Calculated properties

compound & symmetry & case & functional & remark & DMFT plasma frequency from the optical conductivity below 0.5 eV [eV] \\
\hline
Fe₆CoSi & No. 123 & - & r2SCAN+DMFT at 600 K with a fixed double counting, paramagnetic, from the conductivity under 0.5 eV & - & 4.55 \\
Mn₃Fe & No. 71 & double counting: fixed, bands: r2scan, kelvin: 600, wavelength: 5000 & r2SCAN+DMFT at 600 K with a fixed double counting, paramagnetic, from the conductivity under 0.5 eV & - & 5.20 \\
Fe7Co & Im-3m & - & r2SCAN+DMFT at 600 K with a fixed double counting, paramagnetic, from the conductivity under 0.5 eV & - & 5.50 \\
TaMn₃ & No. 156 & - & r2SCAN+DMFT at 600 K with a fixed double counting, paramagnetic, from the conductivity under 0.5 eV & - & 4.45 \\
CaTi₂N₃ & No. 164 & double counting: following, bands: r2scan, kelvin: 600, wavelength: 5000 & r2SCAN+DMFT at 600 K with no U on the anions, paramagnetic, from the conductivity under 0.5 eV & - & 3.76 \\
full-Heusler Co₂MnSn & - & - & r2SCAN+DMFT at 600 K with a fixed double counting, paramagnetic, from the conductivity under 0.5 eV & - & 3.21 \\
Mn₃Sn & No. 225 & double counting: fixed, bands: r2scan, kelvin: 600, wavelength: 5000 & r2SCAN+DMFT at 600 K with a fixed double counting, paramagnetic, from the conductivity under 0.5 eV & - & 3.34 \\
NdThCo₄ & No. 160 & double counting: fixed, bands: r2scan, kelvin: 600, wavelength: 5000 & r2SCAN+DMFT at 600 K with a fixed double counting, paramagnetic, from the conductivity under 0.5 eV & - & 4.13 \\
B20 MnSi & No. 198 & - & r2SCAN+DMFT at 600 K with a fixed double counting, paramagnetic, from the conductivity under 0.5 eV & - & 3.14 \\
Tb₂Fe₁₇C₂ & No. 12 & - & r2SCAN+DMFT at 600 K with a fixed double counting, paramagnetic, from the conductivity under 0.5 eV & - & 4.57 \\
MgFe2 & Fd-3m & double counting: fixed, bands: r2scan, kelvin: 600, wavelength: 5000 & r2SCAN+DMFT at 600 K with a fixed double counting, paramagnetic, from the conductivity under 0.5 eV & - & 4.66 \\
VCo & Pm-3m & double counting: fixed, kelvin: 600, wavelength: 248 & r2SCAN+DMFT at 600 K with a fixed double counting, paramagnetic, from the conductivity under 0.5 eV & - & 5.51 \\
MnFe₂Ga₃ & No. 65 & double counting: fixed, bands: pbesol, kelvin: 600, wavelength: 5000 & PBEsol+DMFT at 600 K with a fixed double counting, paramagnetic, from the conductivity under 0.5 eV & - & 3.74 \\
Mn₃Si & No. 223 & - & r2SCAN+DMFT at 600 K with a fixed double counting, paramagnetic, from the conductivity under 0.5 eV & - & 4.49 \\
Bi5Fe2O12 & C2/m & - & PBEsol+DMFT at 600 K with no U on the anions, paramagnetic, from the conductivity under 0.5 eV & - & 1.13 \\
Zr₆MnTe₂ & No. 189 & - & r2SCAN+DMFT at 600 K with no U on the anions and a fixed double counting, paramagnetic, from the conductivity under 0.5 eV & - & 3.90 \\
FeCoSi & P-3m1 & double counting: fixed, bands: r2scan, kelvin: 600, wavelength: 5000 & r2SCAN+DMFT at 600 K with a fixed double counting, paramagnetic, from the conductivity under 0.5 eV & - & 3.37 \\
Ti₄GaN₂ & No. 63 & double counting: following, bands: r2scan, kelvin: 600, wavelength: 5000 & r2SCAN+DMFT at 600 K with no U on the anions, paramagnetic, from the conductivity under 0.5 eV & - & 3.76 \\
MnFe3Al4 & P4/mmm & - & r2SCAN+DMFT at 600 K with a fixed double counting, paramagnetic, from the conductivity under 0.5 eV & - & 4.25 \\
Hf2Ti3N4 & P-3m1 & - & r2SCAN+DMFT at 600 K with no U on the anions, paramagnetic, from the conductivity under 0.5 eV & - & 5.04 \\
Sc₄TiN₅ & No. 139 & - & r2SCAN+DMFT at 600 K with no U on the anions, paramagnetic, from the conductivity under 0.5 eV & - & 3.80 \\
BaCoTeO₆ & No. 149 & - & PBEsol+DMFT at 600 K with no U on the anions, paramagnetic, from the conductivity under 0.5 eV & as a metal, which may be false & 0.56 \\
Fe₄Ni₅ & No. 123 & double counting: fixed, bands: r2scan, kelvin: 600, wavelength: 5000 & r2SCAN+DMFT at 600 K with a fixed double counting, paramagnetic, from the conductivity under 0.5 eV & - & 5.16 \\
Tb₂Fe₃Si₅ & No. 128 & - & r2SCAN+DMFT at 600 K with a fixed double counting, paramagnetic, from the conductivity under 0.5 eV & - & 2.44 \\